Computed values

According to LAK on r2SCAN geometries, an O atom (bonded to 2 In, 1 Ga and 1 Zn; 3.16 Å from the defect) at an O vacancy holding two H (charge 0; as two H on metals; the missing O was bonded to 2 In and 2 Zn; nearest metals In at 2.0 Å, Zn at 2.2 Å, In at 2.3 Å, Zn at 2.5 Å and Zn at 3.5 Å) in InGaZnO<sub>4</sub> in a low-density amorphous state at 5.53 g/cm³ (remark: such values missed their lab check; a learned potential made the glass) has a ¹⁷O quadrupolar coupling constant C_Q of 1.44 MHz.